Calculated properties

At the DFT (r2SCAN) level, NiSn2P3 (space group Cm) shows an average Sn-site bond length (4 nearest neighbors) of 2.567 angstrom. According to DFT (r2SCAN), Sn7Si (space group Cm) has an average Sn-site bond length (4 nearest neighbors) of 2.799 angstrom. According to HSE06+D3, monoclinic C$_{14}$H$_{24}$Sn$_2$ (space group C2/m) has an average Sn-site bond length (4 nearest neighbors) of 2.127 angstrom. According to r2SCAN+rVV10, monoclinic SnS$_2$ (space group P2$_1$/c) has an average Sn-site bond length (4 nearest neighbors) of 2.412 angstrom. At the DFT (r2SCAN) level, Sc2Sn2O7 (space group C2/m) shows an average Sn-site bond length (4 nearest neighbors) of 1.965 angstrom.